Calculated properties

formula, symmetry, case, method, remark, result
wurtzite AlN with Zn on 4.17% of the cation sites and Si on 4.17% of the cation sites, -, "stress-free, one quasi-random Al44Zn2Si2N48 cell, uniform polarization reversal through the layered hexagonal structure", PBEsol, not checked against measurements, "polarisation switching barrier 218.2 meV per formula unit; energy difference between the reversed and initial states at fixed dopant positions 0.7 meV per formula unit; ferroelectric polarization P_s along c, half of the total reversal 2P_s 134.8 μC cm⁻²"
non-crystalline Si₃N₄ with 4.3 surface NH₂ and 4.3 surface NH per square nanometer, -, "reaction APTES → SiC9H23NO3* (in which the surface's N-Si bond parts; APTES = (3-aminopropyl)triethoxysilane), 1.16 nm² cell", r2SCAN+rVV10, one patch of a glass that a learned potential made; the slab has a lower form, net Bader charge of the reacting Si atom at the TS 3.12 e
the gas-phase dissociative ionization e⁻ + CCl2I2 → CCl2I + I⁺ + 2 e⁻, -, -, ωB97M-V//ωB97X-D3(BJ), -, thermodynamic threshold energy at 0 K 11.87 eV
nitrogen adatom on silicon-precovered molybdenum (110) (16.9 × 10¹⁴ Si atoms/cm²), -, 1.12 nm² cell, rev-vdW-DF2, -, shortest N–Si bond length between adsorbate and surface 1.75 Å
a 5-layer stack of BN in Ab Bc Ab Ca Ab stacking, -, "sites lettered from the bottom, anions in capitals", LDA, not checked against measurements, atom-averaged electrostatic potential of layer 2 minus that of layer 1 (counting from the bottom) 157.4 mV; atom-averaged electrostatic potential of layer 3 minus that of layer 2 (counting from the bottom) -141.6 mV; atom-averaged electrostatic potential of layer 4 minus that of layer 3 (counting from the bottom) -142.7 mV; atom-averaged electrostatic potential of layer 5 minus that of layer 4 (counting from the bottom) 126.4 mV
a-TiSi₂O₆, -, "one H2 molecule, at one cell's bottleneck, in a ring of 3 Ti, 4 Si and 7 O atoms, centred 2.05 Å from the nearest atom of the undisturbed glass, closest contact H to O 2.15 Å", transition-state theory on r2SCAN+rVV10, not checked against measurements; a learned potential made the glass; uncertain by an order of magnitude or more; a real film may be far more permeable, "cell-specific log10 permeability (mol/(m s Pa), dilute gas, T = 25 °C) -20.4; cell-specific log10 permeability (mol/(m s Pa), dilute gas, T = 200 °C) -17.6; cell-specific log10 permeability (mol/(m s Pa), dilute gas, T = 400 °C) -16.2; cell-specific log10 permeability (mol/(m s Pa), dilute gas, T = 900 °C) -14.7"
wurtzite CdS, P6₃mc, point defect P_Cd, r2SCAN+rVV10 with HSE06 band edges, an unsure finite-size correction, transition level ε(+3/+1) measured from the VBM 0.80 eV; transition level ε(+3/+1) measured down from the CBM 1.43 eV
amorphous In2O3, -, "In atom (bonded to 5 O at 2.05 to 2.22 Å), defect-free, quenched sample 1", r2SCAN with semicore states, "such values missed their lab check, which had only other elements; a learned potential made the glass", ¹¹⁵In nuclear quadrupole coupling constant (C_Q) 184 MHz
gas-phase reaction Ti(NMe2)4 + H2 → TiH(NMe2)3 + HNMe2, -, -, r2SCAN-D4//PBE0-D3(BJ), not checked against measurements, ΔH(298 K) of reaction 95.6 kJ mol⁻¹
gas-phase reaction PH2(SH) → PH2 + SH, -, -, ωB97M-V//PBE0-D3(BJ), not checked against measurements, "reaction enthalpy for bond cleavage at 298 K 282.6 kJ mol⁻¹; reaction Gibbs energy, Δ_rG, at T = 298 K and p = 1 bar 240 kJ mol⁻¹; reaction Gibbs energy, Δ_rG, at T = 500 K and p = 1 bar 211 kJ mol⁻¹; reaction Gibbs energy, Δ_rG, at T = 700 K and p = 1 bar 183 kJ mol⁻¹"
the gas-phase ion-pair formation e⁻ + Mg(OH)(OEt) → Mg(OEt)⁺ + OH⁻ + e⁻, -, -, CCSD(T)//ωB97X-D3(BJ), not checked against measurements, thermodynamic threshold energy at 0 K 10.22 eV
reaction Ti(N(CH3)2)2Cl2* → Ti(N(CH3)2)Cl2* + N(CH3)2* on Al-terminated γ-TiAl(110), -, -, optB88-vdW//rev-vdW-DF2, the same calculation in rev-vdW-DF2 missed its lab check, activation energy (E_a) relative to the adsorbed reactant state 0.68 eV; transition-state energy relative to the gas-phase reactant -1.73 eV